First-principles data

HSE06 run on wurtzite GaN, substitutional In impurity at the Ga site paired with Be in an interstitial position finished: E_bind ((In_Ga-Be_i)^{2+} formed from In_Ga^{0} + Be_i^{2+}, positive means attraction) = 0.30 eV